low-density non-crystalline InGaZnO4 (mass density 5.24 g/cm³), O atom (neighbours Zn at 1.81 Å (which has 3 O), Ga at 1.83 Å (4 O), In at 2.10 Å (4 O); 3.99 Å from the defect) at an O vacancy holding one H (charge +1; as H on metal; the missing O was bonded to 2 In and 1 Ga; nearest metals In at 2.0 Å, Ga at 2.0 Å, In at 2.1 Å, Ga at 3.0 Å and In at 3.5 Å) by HSE06 ΔSCF on r²SCAN geometries (remark: not checked against measurements; a learned potential made the glass; without the cell's charged background, about 0.2 eV higher per unit of positive charge) => ΔBE(O 1s) relative to the O mean in the defect-free film 0.79 eV